the gas-phase reaction BCl2(NEtMe) → BCl2(NHMe) + C2H4
functional: CCSD(T)//PBE0-D3(BJ)
remark: not checked against measurements
ΔH_rxn at 298 K: 77.8 kJ mol⁻¹

the gas-phase reaction SiH(NMe2)3 + H2O → SiH(NMe2)2(OH) + HNMe2
functional: CCSD(T)//PBE0-D3(BJ)
remark: not checked against measurements
ΔH_rxn at 298 K: -40.1 kJ mol⁻¹

abstraction reaction WF5 + H → WF4 + HF in the gas phase
functional: r²SCAN-D4//ωB97X-D3(BJ)
remark: the same calculation in ωB97M-V missed its lab check on transition metals' reaction enthalpies; strong spin-orbit coupling is left out
ΔrH(298 K): -79.4 kJ mol⁻¹

gas-phase reaction SiI2 → SiI + I
functional: ωB97M-V//PBE0-D3(BJ)
ΔrH(298 K): 265.2 kJ mol⁻¹

gas-phase reaction cyclo[C(CHCH2)CHCHCHCHCH] → cyclo[C(CHCH)CHCHCHCHCH] + H
functional: r²SCAN+rVV10//PBE0-D3(BJ)
remark: not checked against measurements
ΔrH(298 K): 441.8 kJ mol⁻¹

gas-phase reaction MoH6 + NH3 → MoH5(NH2) + H2
functional: r²SCAN-D4//PBE0-D3(BJ)
remark: not checked against measurements
ΔH_rxn at 298 K: -93.0 kJ mol⁻¹

the gas-phase reaction SiHMe(OEt)2 + HF → SiMeF(OEt)2 + H2
functional: PBE0-D3(BJ)
ΔH_rxn at 298 K: -143.2 kJ mol⁻¹
molar reaction entropy Δ_rS_m at 298 K and 1 bar: -25 J/(mol K)

gas-phase abstraction Ir(EtCp)(cod) + H → Ir(cyclo[C(CH2CH2)CHCHCHCH])(cod) + H2, cod: 1,5-cyclooctadiene
functional: PW6B95-D3(BJ)//ωB97X-D3(BJ)
remark: the same calculation in ωB97M-V missed its lab check on transition metals' reaction enthalpies
ΔrH(298 K): -10.4 kJ mol⁻¹

homogeneous gas reaction in which RhCl(PF3)2 and BH3 swap ligands to yield RhH(PF3)2 and BH2Cl
functional: PBE0-D3(BJ)//ωB97X-D3(BJ)
remark: not checked against measurements
ΔrH(298 K): -6.8 kJ mol⁻¹

gas-phase reaction cyclo[CH(SiI3)CHCHCHCH] → cyclo[CHCHCHCHCHI] + SiI2
functional: PBE0-D3(BJ)
remark: not checked against measurements
ΔrH(298 K): 287.7 kJ mol⁻¹
ΔrS at 298 K, 1 bar: 189 J/(mol K)

gas-phase reaction CH2C(NH2)NH2 → CH2CNH + NH3
functional: r²SCAN+rVV10//PBE0-D3(BJ)
remark: not checked against measurements
ΔrH(298 K): 98.9 kJ mol⁻¹

gas-phase reaction MoO2Br2 + B(OH)(OSiH3)2 → MoO(OB(OSiH3)2)(OH)Br2, second reactant: a molecular model of boron's hydroxyl; surface modeled: silica
functional: ωB97M-V//ωB97X-D3(BJ)
remark: not checked against measurements
ΔrH(298 K): 0.7 kJ mol⁻¹
ΔG_rxn (100 °C, 1 bar): 72.2 kJ mol⁻¹
ΔG_rxn (200 °C, 1 bar): 92.1 kJ mol⁻¹
ΔG_rxn (300 °C, 1 bar): 111.7 kJ mol⁻¹
ΔG_rxn (400 °C, 1 bar): 131.3 kJ mol⁻¹

gas-phase reaction RhO2 → RhO + O
functional: ωB97M(2)//PBE0-D3(BJ)
remark: not checked against measurements
ΔrH(298 K): 465.2 kJ mol⁻¹

abstraction reaction MoO2Cl2 + H → MoO2Cl + HCl in the gas phase
functional: r²SCAN-D4//ωB97X-D3(BJ)
remark: the same calculation in ωB97M-V missed its lab check on transition metals' reaction enthalpies
ΔrH(298 K): 2.4 kJ mol⁻¹

gas-phase reaction Ga(tBu)3 + NH3 → Ga(tBu)2(NH2) + isobutane
functional: CCSD(T)//PBE0-D3(BJ)
remark: not checked against measurements
ΔH_rxn at 298 K: -87.4 kJ mol⁻¹

gas-phase reaction TeH(OMe) → Te + MeOH
functional: ωB97M(2)//PBE0-D3(BJ)
remark: not checked against measurements; spin-orbit coupling is treated only roughly
ΔH_rxn at 298 K: 46.7 kJ mol⁻¹

the gas-phase reaction SiH3OCH(CH3)2 → SiH3OCHCH3 + CH3
functional: r²SCAN-D4//PBE0-D3(BJ)
remark: not checked against measurements
ΔrH(298 K): 325.9 kJ mol⁻¹

gas-phase reaction BH2OC(CH3)(CHC(CH3)(O)) → BHOC(CH3)(CHC(CH3)(O)) + H
functional: r²SCAN+rVV10//PBE0-D3(BJ)
remark: not checked against measurements
ΔrH(298 K): 233.9 kJ mol⁻¹

gas-phase reaction SiH2I2 → SiHI2 + H
functional: ωB97M(2)//PBE0-D3(BJ)
remark: not checked against measurements
ΔrH(298 K): 365.7 kJ mol⁻¹

gas-phase reaction SiH3N(C(CH3)(NCH(CH3)2))(CH(CH3)2) → HiPr-amd + SiH2, HiPr-amd: N,N'-diisopropylacetamidine
functional: PBE0-D3(BJ)
remark: not checked against measurements
ΔrH(298 K): 277.0 kJ mol⁻¹
ΔrS at 298 K, 1 bar: 175 J/(mol K)

the gas-phase reaction Ga(OEt)3 + H2O → Ga(OH)(OEt)2 + EtOH
functional: ωB97M(2)//PBE0-D3(BJ)
remark: not checked against measurements
ΔH_rxn at 298 K: 1.4 kJ mol⁻¹

gas-phase reaction C2H6 → 2 CH3
functional: rev-vdW-DF2//PBE0-D3(BJ)
ΔrH(298 K): 375.3 kJ mol⁻¹

gas-phase reaction SnEt4 + H2S → SnEt3(SH) + C2H6
functional: r²SCAN-D4//PBE0-D3(BJ)
remark: not checked against measurements
ΔH_rxn at 298 K: -102.0 kJ mol⁻¹

vapor-phase oxidative addition (OA) step W(CO)5 + HCl → WHCl(CO)5
functional: PW6B95-D3(BJ)//ωB97X-D3(BJ)
remark: the same calculation in ωB97M-V missed its lab check on transition metals' reaction enthalpies
ΔrH(298 K): -94.5 kJ mol⁻¹